HSE06 hybrid DFT predicts that N occupying the oxygen site in underdense a-InGaZnO4 (ρ = 5.53 g cm⁻³) (O site with original O–In bond lengths of 2.13, 2.16, 2.22 and 2.34 Å, EF at the CBM, referenced to ½N2 and ½O2) (remark: a learned potential made the glass; not checked against measurements, and a related check on crystals missed; a single hole may be bound too weakly; one site in one model) has a formation energy in charge state 0 of 4.75 eV.
PBEsol on rescaled r²SCAN geometries gives a free-standing (110) slab, 0.76 nm thick, of Cu [Fm-3m] (6 atomic layers thick, top surface covered by an ordered chlorine overlayer at 5.5 atoms nm⁻², T = 300 K, current ∥ [001]) (remark: not checked against measurements) a ballistic conductance per width G/W at -0.2 eV relative to the Fermi level of 6.95 G₀/nm, a ballistic conductance per width G/W at -0.1 eV relative to the Fermi level of 7.30 G₀/nm, a ballistic conductance per width G/W at +0.1 eV relative to the Fermi level of 8.60 G₀/nm and a ballistic conductance per width G/W at +0.2 eV relative to the Fermi level of 8.39 G₀/nm.
optB88-vdW//rev-vdW-DF2 predicts that a SiCl4 surface species on tetragonal MoSi2(110) with Mo and Si in the outermost layer (remark: the same calculation in rev-vdW-DF2 missed its lab check on binding energies) has a harmonic Gibbs free energy of adsorption at 10 Pa and 200 °C of -0.67 eV, a harmonic Gibbs free energy of adsorption at 10 Pa and 300 °C of -0.43 eV and a harmonic Gibbs free energy of adsorption at 10 Pa and 400 °C of -0.20 eV.
r²SCAN-D4//ωB97X-D3(BJ) predicts that the electron-attachment-induced cleavage of vapor-phase SiHFClBr into neutral SiHClBr and the atomic fluorine anion (remark: not checked against measurements) has a thermodynamic threshold (T = 0 K) of 3.12 eV.
scalar-relativistic LDA gives a two-atom system of uncharged Ge and Sn in free space (pair energy minus the sum of the isolated-atom energies, lowest state found) (remark: not checked against measurements) a two-body interaction energy at 0.3 Å separation of 9686.6 eV, a two-body interaction energy at 0.35 Å separation of 6514.6 eV, a two-body interaction energy at 0.4 Å separation of 4595.8 eV, a two-body interaction energy at 0.45 Å separation of 3257.5 eV, a two-body interaction energy at 0.5 Å separation of 2321.0 eV and a two-body interaction energy at 0.6 Å separation of 1275.0 eV.
rev-vdW-DF2 predicts that R-type 2L-BN in a sliding-induced stacking transition from Ab Bc to Ab Ca (site letters run upward through the stack, cations lowercase and anions uppercase) (remark: not checked against measurements; sensitive to the choice of valence shells) has a line energy of a shear domain wall in the Frenkel-Kontorova model of 0.703 eV/nm, a γDW (tensile, Frenkel-Kontorova) of 1.125 eV/nm and a domain wall width w_tensile (FK model) of 11.13 nm.
r²SCAN-D4//ωB97X-D3(BJ) predicts that the gas-phase ion-pair formation e⁻ + TaCl4(NHMe) → TaCl4⁻ + NHMe⁺ (rearranged) + e⁻ (remark: not checked against measurements; a ground state's spin is unsure) has a thermodynamic threshold (T = 0 K) of 7.86 eV.
DFT (PBEsol) gives the band of the bend of SiH bonded to B and two Si (mixed with the rock of BH2 bonded to Ge and Si; one mode per cell) at the reacting site after the step BH3(g) → BH2* + H* (at the two atoms of one dimer (bare Si and bare Ge)) on otherwise H-covered Si(001)-2×1 (2.4 nm² cell) (remark: the product may have lower forms) a harmonic frequency ω of 593 cm^-1.
RPBE//rev-vdW-DF2 gives C2H2 on Ru(0001) (remark: the same calculation in rev-vdW-DF2 missed its lab check) an adsorption energy ΔE_ads (exothermic negative) of -2.42 eV and a formation energy with CH4(g) and H2(g) as reference states of 2.11 eV.
RPBE//PBE0-D3(BJ) predicts that the gas-phase reaction Hf(N(CH3)2)3Cp → HfH(N(CH3)2)2Cp + CH3NCH2 (remark: the same calculation in ωB97M-V missed its lab check on main-group barriers) has a ΔH‡_298 (single step) of 195.2 kJ mol⁻¹.
ωB97X-D3(BJ) gives the gas-phase oxidative addition Ir(MeCp) + HCl → IrH(MeCp)Cl an interatomic distance of the former Cl–H bond in the product of 2.71 angstrom, a MBO(Cl···H) for the cleaved bond in the product of 0.00, a newly formed Ir–Cl bond distance in the product of 2.27 angstrom, an Ir–Cl Mayer bond order in the product (new bond) of 0.92, a newly formed Ir–H bond distance in the product of 1.60 angstrom and an Ir–H Mayer bond order in the product (new bond) of 0.94.
r²SCAN+rVV10 predicts that Ba-doped, O-deficient tetragonal Hf0.5Zr0.5O2 (P42/nmc) with Ba on 3.12% of cation sites and compensating vacancies on 1.56% of O sites (on a (111) polar-phase template at 0% epitaxial strain, in its own energetically favored orientation, one Zr16Hf15BaO63 quasirandom configuration) (remark: the tetragonal cell is distorted, and is tetragonal only on average) has a mean Bader net atomic charge on barium of 1.55 e, a mean Bader net atomic charge on hafnium of 2.73 e, a mean Bader net atomic charge on zirconium of 2.70 e and a mean Bader net atomic charge on oxygen of -1.36 e.
ωB97X-D3(BJ) gives gaseous SiH(NSi2H6) (name: (disilylamido)hydridosilicon) a Hirshfeld partial charge on the central silicon atom of 0.23 e, a Hirshfeld atomic charge of the terminal H on the Si centre of -0.10 e and a Hirshfeld charge on the disilylamido ligand of -0.14 e.
r²SCAN+rVV10 gives a free-standing HfO2 slab (parent phase: polar orthorhombic Pca21, orientation: (111), cation layers: 3) (polar axis [001], positive face: F⁻ added, negative face: O → F, 1 each per 45 Å²) (remark: not checked against measurements; the k-mesh can miss a band edge) an electron affinity (EA) based on the bulk conduction band edge, on the face with positive polarisation charge of 2.94 eV and a depth of the bulk conduction band minimum below the vacuum level of the negative polar face of 2.39 eV.
r²SCAN+rVV10 predicts that the reaction [C2H3O2]* + Ru(chd)(CO)3 → [C2H3O2]Ru(chd)(CO)2* + CO (Ru(chd)(CO)3 = tricarbonyl(1,3-cyclohexadiene)ruthenium) at a full inhibitor layer of acetic acid (bound by AcOH + OH* → C2H3O2* + H2O; 3.4 per nm²) on amorphous SiO2 film surface with an areal OH density of 4.1/nm² (lateral cell area: 1.45 nm²) (remark: not checked against measurements; from a constrained structure, not a true saddle; one patch of a glass that a learned potential made; the slab has a lower form) has a transition-state energy relative to the separated reactants of 1.01 eV and an activation energy Ea referenced to the adsorbed state of 1.75 eV.
RPBE//rev-vdW-DF2 gives the reaction cyclo[CH2CH2CH2CH2CH]* → cyclo[CH2CH2CH2CHCH]* + H* on Si-terminated Mo3Si(110) an ETS − EIS, with the adsorbed reactant as initial state of 1.21 eV.
r²SCAN+rVV10 gives one Zn atom on a free-standing 1H-WS2 monolayer with an S tetravacancy, two adjacent sites vacant in both the top and bottom faces (remark: not checked against measurements) an activation energy for penetration of the sheet from the site where it lands of 1.86 eV.
CCSD(T)//ωB97X-D3(BJ) gives the gas-phase dissociation Ni(NH3) → Ni + NH3 (remark: not checked against measurements; a ground state's spin is unsure) a bond dissociation energy at 0 K of 0.80 eV.
r2SCAN meta-GGA gives an O atom (bonded to 3 Ga; 3.77 Å from the defect) at interstitial H (charge +1; as a hydroxyl; nearest metals Ga at 2.2 Å, Ga at 2.3 Å, Ga at 2.6 Å, Ga at 2.9 Å and Ga at 2.9 Å) in Ga2O3 with an amorphous structure (remark: such values missed their lab check; a learned potential made the glass; includes a lasting rearrangement of the glass) a ¹⁷O quadrupolar coupling constant C_Q of 6.01 MHz and a quadrupolar asymmetry parameter ηQ of 0.22.
optB88-vdW//rev-vdW-DF2 gives CHCHCHC adsorbed on Si-terminated ZrSi2(021) (axes c < a < b) (remark: the same calculation in rev-vdW-DF2 missed its lab check) a formation energy with CH4(g) and H2(g) as reference states of 4.22 eV.
transition-state theory with Eckart tunneling on r²SCAN-D4//ωB97X-D3(BJ) gives the vapor-phase conversion of GeCl4 and Si2H6 into GeHCl3 and SiH3SiH2Cl by exchange of ligands (remark: not checked against measurements) a log₁₀ of the second-order rate constant (cm³ molecule⁻¹ s⁻¹) in the infinite-pressure limit at 100 °C of -36.0, a log₁₀ of the second-order rate constant (cm³ molecule⁻¹ s⁻¹) in the infinite-pressure limit at 200 °C of -31.3, a log₁₀ of the second-order rate constant (cm³ molecule⁻¹ s⁻¹) in the infinite-pressure limit at 300 °C of -28.1 and a log₁₀ of the second-order rate constant (cm³ molecule⁻¹ s⁻¹) in the infinite-pressure limit at 400 °C of -25.9.
HSE06-D3(BJ)//r²SCAN+rVV10 gives the reaction [C6H5N]H* + Hf(NMe2)4 → [C6H5N]Hf(NMe2)3* + HNMe2 (Hf(NMe2)4 = tetrakis(dimethylamido)hafnium) at a full inhibitor layer of aniline (bound by aniline + OH* → C6H6N* + H2O; 3.9 per nm²), less one molecule per cell, on amorphous Ta2O5 film surface with an areal OH density of 4.7/nm² (lateral cell area: 1.27 nm²) (remark: not checked against measurements; from a constrained structure, not a true saddle; one patch of a glass that a learned potential made; the slab has a lower form; the true top may be higher) a transition-state energy relative to the separated reactants of -0.26 eV and an activation energy Ea referenced to the adsorbed state of 0.56 eV.
r²SCAN on r²SCAN+rVV10 geometries predicts that Nb in place of Li at the 180° domain wall on (11-20) in R3c LiTaO3 (the Y wall, charge +4, defect at (0.25, 0.25, 0.25) of the non-polar parent's rhombohedral cell, one defect per 81 Å² of wall) (remark: not checked against measurements; the periodic cell distorts the wall's potential step; uncorrected for its images' field, which can attract the wall) has a barrier to the wall stepping through the defect in the more favourable direction of 1.089 eV, an energy barrier for the domain wall to step through the defect in the harder direction of 1.103 eV, an overall activation energy for the domain wall to cross the defect, easier direction of 1.103 eV and an overall migration barrier of the domain wall past the defect in the harder direction of 1.144 eV.
r²SCAN+rVV10 gives tetragonal (P42/nmc) Hf0.5Zr0.5O2 with Si on 6.25% of the cation sites (clamped to the polar phase's (111) plane at +2% biaxial strain, in its own lowest orientation, one quasi-random Hf15Zr15Si2O64 cell) (remark: not checked against measurements; the tetragonal cell is distorted, and is tetragonal only on average) a direction-averaged optical permittivity of 4.76.
rev-vdW-DF2 gives SO2 adsorbed on bare TiSi2(001), Strukturbericht type C54 (coverage 0.64 × 10¹⁴ cm⁻², molecular state) (remark: not checked against measurements; the thin slab distorts; the surface is metastable, as it has a lower form; at best metastable, as a reacted form is lower in r2SCAN+rVV10) an adsorbate binding energy Eb (more negative = stronger binding) of -3.23 eV.
harmonic transition-state theory on RPBE//rev-vdW-DF2 predicts that the dissociation of adsorbed Ta(HBr)NBr4 to adsorbed TaNBr4 and HBr on N-terminated ε-TaN(10-11) (remark: the barrier may be too low, as DFT didn't follow the whole path) has a log10 of the forward rate coefficient in s⁻¹ at 200 °C of 13.0, a log10 of the forward rate coefficient in s⁻¹ at 300 °C of 13.1, a log10 of the forward rate coefficient in s⁻¹ at 400 °C of 13.1 and a 300 °C reverse rate constant per site at unit coverages, log10(k/s⁻¹) of -1.4.
RPBE ΔSCF on r²SCAN+rVV10 geometries gives an N atom (bonded to 2 H and C, and to Ti of the surface) of intact adsorbed aniline on bare TiN(100) (coverage 0.86 per nm²) (remark: its lab check passed, but had no case like this) a N 1s binding energy (referenced to the Fermi level, calibrated to one measured line) of 401.10 eV and a N 1s BE shift from the substrate signal of 3.88 eV.
ωB97M-V//ωB97X-D3(BJ) gives gaseous SbClBr (name: bromochloroantimony) (remark: a ground state's spin is unsure) a Sb(5p) character of the attached electron's orbital at the anion's equilibrium geometry of 81 %, a Br(4p) character of the attached electron's orbital at the anion's equilibrium geometry of 10 %, a Cl(3p) character of the attached electron's orbital at the anion's equilibrium geometry of 8 % and a r.m.s. radius of the attached electron's orbital in the geometry-optimised anion of 2.0 angstrom.
r2SCAN meta-GGA predicts that an In atom (bonded to 5 O; 2.10 Å from the defect) at an O vacancy (charge +2; the missing O was bonded to 2 In and 1 Zn; nearest metals In at 2.0 Å, In at 2.1 Å, Zn at 2.8 Å, Zn at 3.3 Å and Zn at 3.5 Å) in a-In-Zn-O (cation ratio In:Zn = 1:1) (remark: such values missed their lab check, which had only other elements; a learned potential made the glass; the sign means little, as η is near 1) has a ¹¹⁵In quadrupolar coupling constant C_Q of 210 MHz and a quadrupolar asymmetry parameter ηQ of 0.92.
optB88-vdW//rev-vdW-DF2 gives the reaction Rh(acac)(cod)* + H* → Rh(cod)* + Hacac* on Rh(111) precovered with 10.2 H per nm² (1.57 nm² cell, Hacac: acetylacetone (enol), acac: acetylacetonate, cod: 1,5-cyclooctadiene) (remark: the same calculation in rev-vdW-DF2 missed its lab check on clean surfaces' barriers; the barrier may be too low, as DFT didn't follow the whole path; DFT didn't follow the whole path) an activation energy relative to the separately adsorbed reactants of 1.26 eV.
r2SCAN meta-GGA gives a free-standing (110) slab, 0.47 nm thick, of Ta [Im-3m] (2 ML thick) (remark: this method missed its lab check on elements' work functions) a work function of 4.67 eV.
HSE06 ΔSCF on r²SCAN geometries gives a Zn atom (neighbours O at 1.92, 1.94 and 1.96 Å; H at 1.70 Å; nearest metal Ga at 2.95 Å; 1.7 Å from the defect) at an O vacancy holding one H (charge -1; as H on metal; the missing O was bonded to 2 In and 1 Zn; nearest metals In at 1.7 Å, In at 2.1 Å, Zn at 2.1 Å, In at 3.4 Å and In at 3.5 Å) in amorphous oxide with a metal composition of In:Ga:Zn = 4:2:3 (remark: not checked against measurements; a learned potential made the glass; metals trap two of the electrons, and in HSE06 such forms are almost never as stable as charge +1; without the cell's charged background, about 0.2 eV higher per unit of positive charge) a Zn 2p XPS binding energy shift vs. the mean over Zn atoms in the defect-free film of -0.29 eV.